SnSe2 (P63mc, hexagonal) (on the lattice of SnS2) was studied in DFT (r2SCAN), where its computed smallest direct gap equals 0.780 eV. In experiments on unstrained SnSe2 (CdI2 type, P-3m1), the smallest direct gap is 1.62 eV (single crystal, 300 K, forbidden direct transitions, optical absorption edge).